Calculated properties

At the rev-vdW-DF2 level, IrF<sub>6</sub> adsorbed on O-precovered Ir(211) with 7.3 O atoms per nm² (simulation cell of 1.09 nm² in the surface plane) (remark: the layer rearranges into a higher form than its reference, and a lower one may exist) shows a net Bader charge of the adsorbate of -0.97 e, a work-function difference between the surface with and without the adsorbate of 0.78 eV and a largest harmonic frequency of the adsorbed species of 652 cm⁻¹. According to PBEsol, wurtzite-structure Al<sub>0.75</sub>Sc<sub>0.25</sub>N with 6.25% anion-site occupancy by oxygen and 2.08% charge-compensating metal-site vacancies ((0001) film under +3% biaxial strain, one quasirandom Al<sub>35</sub>Sc<sub>12</sub>N<sub>45</sub>O<sub>3</sub> supercell, lowest of the unconstrained polarization-reversal paths found, 48 f.u. reversed) (remark: not checked against measurements) has an activation barrier for ferroelectric switching of 46.9 meV per formula unit. At the r²SCAN+rVV10 level, Ta_3 on β-Si<sub>3</sub>N<sub>4</sub>(10-10) (4.5 NH<sub>2</sub> nm⁻² and 4.5 NH nm⁻²) (lowest-energy isomer identified, without surface reaction) (remark: this method missed its lab check; rests on an intact structure that is metastable against reacting with the surface; the flat form isn't level) shows an energy released per atom when isolated adatoms aggregate into the cluster (positive if exothermic) of 2.56 eV, a ΔE per atom relative to bulk metal of 3.83 eV and an average binding energy per atom of the supported cluster, free-atom reference (positive = bound) of 4.47 eV. According to HISS, O_i point defect near the interface of a-HfO<sub>2</sub> on a-SiO<sub>2</sub> (3.4 Å inside a-HfO<sub>2</sub> from interface 2, coordinated by 2 O (q = +2) or 4 Hf (q = -2)) (remark: one site in one model; a metastable level in HSE06; includes a wider rearrangement of the stack; the defect moves or rebonds away from this site; the same calculation in HSE06 missed its lab check) has a (-1/-2) charge transition level above the a-HfO<sub>2</sub> VBM of 2.13 eV.